Calculated properties

Compound  Symmetry  Method  Result
Sr6P3N  Ia-3  r²SCAN  cell volume per atom 32 Å³/atom
hexagonal NaPt6Ge4  P-6m2  r²SCAN  G-modulus 38 GPa; Young's modulus 107 GPa